Crystal	Symmetry	Case	Functional	Remark	Result	experiment
hexagonal GST-225	P$\bar{3}$m1	-	HSE06+D3	-	ΔH$_{f}$ -0.10 eV per atom	formation enthalpy = -96.16 kJ/mol (layered tetradymite-like, 298 K, silver-saturated, extrapolated from 455-505 K, EMF of galvanic cells)
Th$_{2}$ZnGa$_{3}$	Fmmm	-	r2SCAN+rVV10	-	atomic volume 22.0 Å³/atom	-
YMn2O5	#55	-	HSE06	-	computed direct band gap 3.22 eV; ρ 5.34 g cm⁻³; energy relative to competing phases -54 meV/atom	optical gap = 1.21 eV
TiGe	Pnma	-	r²SCAN	-	ρ 6.27 g cm⁻³; energy relative to competing phases 36 meV/atom; cohesive energy of the solid 4.90 eV per atom; DOS at the Fermi level 0.22 per eV per atom	TiGe (orthorhombic, Pmm2): density = 5.86 g/cm³
Y$_{2}$Au	Pnma	(010) slab	r²SCAN	on (010), next to Y	dissociative adsorption barrier of gas-phase CH$_{4}$ (r2SCAN) 0.475 eV; r2SCAN activation energy for dissociation of adsorbed CH$_{4}$ 0.64 eV; transition-state energy E$_{TS}$ for dissociative adsorption of CH$_{4}$ (r²SCAN) 0.48 eV; r²SCAN co-adsorption energy of adjacent CH$_{4}$ fragments -0.98 eV	-
Ga2TeS2	I41md	-	HSE06+D3	-	ΔH$_{f}$ -0.68 eV per atom	-
NbNi$_{12}$Ga$_{3}$	P4/mmm	-	r²SCAN	-	minimum swap energy ΔE$_{swap}$ over pairs of unlike atoms 0.10 eV	-
tungsten aluminum boride MAB phase	-	-	r²SCAN	-	ρ 10.61 g cm⁻³; energy relative to competing phases -22 meV/atom; DOS at the Fermi level 0.19 per eV per atom	-
Ba$_{12}$Sm$_{4}$Co$_{5}$Al$_{3}$O$_{30}$	P1	-	r²SCAN	-	ΔH$_{f}$ -2.79 eV per atom	-
Ba2RuO5	I4mm	-	r²SCAN	-	self-trapped hole (STH) level above E$_{v}$ 0.67 eV; E$_{ST}$(h⁺) 0.266 eV	-
Sn$_{5}$Se$_{7}$	C2/m	-	r2SCAN+rVV10	-	elongation of the equilibrium crystal shape 1.53; flatness of the crystal's equilibrium form 1.12; fractional area of the dominant set of symmetry-equivalent faces on the Wulff polyhedron 30 %; weighted surface energy γ̄ (Wulff shape) 0.327 J/m2; energy of formation for a particle 5 nanometres in size -0.360 eV per atom; particle sphericity from the Wulff construction 0.90	-
CdSnSbAs	Cc	-	HSE06+D3	-	atomic volume 30.0 Å³/atom	-
Cu3Au-type Ni$_{3}$In	-	-	PBEsol	-	atomic volume 12.5 Å³/atom	-
SnV$_{2}$O$_{6}$	P$\bar{3}$1m	-	r2SCAN+rVV10	-	net spin moment 0.22 Bohr magnetons per atom	-
La$_{2}$Zn$_{5}$Al	Cmcm	-	r²SCAN	-	ΔH$_{f}$ -0.40 eV per atom	-
Y(TeO$_{3}$)F	P2$_{1}$/m	-	r²SCAN	-	ρ 4.45 g cm⁻³; energy relative to competing phases 26 meV/atom; cohesive energy of the solid 5.29 eV per atom	-